Calculations on WUN4 (P4/mmm) (ε_biax = +1.5% in the (001) plane, all other strains zero) with revTPSS yield a calculated energy band gap of 0.00 eV.